Computed values

Within DFT (r2SCAN), ZrMo5 (space group C2/m, #12) is found to have a principal EFG component Vzz at the Zr site of -1.54 ×10²¹ V/m², a quadrupole asymmetry parameter for zirconium of 0.10, a Zr NQCC (absolute value) of 6.57 MHz and a highest NQR transition frequency for Zr of 1.97 MHz.
Within DFT (r2SCAN), Pd7Au3In (space group P1) is found to have a principal EFG component Vzz at the In site of -2.87 ×10²¹ V/m², a quadrupole asymmetry parameter for indium of 0.54, an In NQCC (absolute value) of 53.5 MHz and a highest NQR transition frequency for In of 8.70 MHz.
Within r2SCAN+U, TlNiTc2O8 (space group C2/m) is found to have a principal EFG component Vzz at the Tl site of -11.1 ×10²¹ V/m², a quadrupole asymmetry parameter for thallium of 0.17, a principal EFG component Vzz at the Ni site of -1.04 ×10²¹ V/m², a quadrupole asymmetry parameter for nickel of 0.31, a Ni NQCC (absolute value) of 4.08 MHz and a highest NQR transition frequency for Ni of 2.07 MHz.
Within r2SCAN+rVV10, C4H10Cl2S2Zn (space group P21/c, #14) is found to have a principal EFG component Vzz at the Zn site of 4.77 ×10²¹ V/m², a quadrupole asymmetry parameter for zinc of 0.58, a Zn NQCC (absolute value) of 14.1 MHz and a highest NQR transition frequency for Zn of 3.99 MHz.
ordered Hf0.25Zr0.75 (space group Pmmn, #59) was studied in DFT (r2SCAN), where its principal EFG component Vzz at the Hf site equals 9.24 ×10²¹ V/m², its quadrupole asymmetry parameter for hafnium equals 0.06, its Hf NQCC (absolute value) equals 753 MHz and its highest NQR transition frequency for Hf equals 161 MHz.
Y3Mg3RhPt2 (space group P-62m, #189) was studied in DFT (r2SCAN), where its principal EFG component Vzz at the Rh site equals 1.98 ×10²¹ V/m² and its quadrupole asymmetry parameter for rhodium equals 0.00.
Mn2GaN (space group C2/m, #12) was studied in DFT (r2SCAN), where its principal EFG component Vzz at the Mn site equals 1.19 ×10²¹ V/m², its quadrupole asymmetry parameter for manganese equals 0.03, its Mn NQCC (absolute value) equals 9.51 MHz, its highest NQR transition frequency for Mn equals 2.85 MHz, its principal EFG component Vzz at the Ga site equals -11.3 ×10²¹ V/m² and its quadrupole asymmetry parameter for gallium equals 0.16.
Y3AlTe6 (space group Cmc21, #36) was studied in r2SCAN+rVV10, where its principal EFG component Vzz at the Al site equals 0.95 ×10²¹ V/m², its quadrupole asymmetry parameter for aluminum equals 0.47, its Al NQCC (absolute value) equals 3.37 MHz and its highest NQR transition frequency for Al equals 0.973 MHz.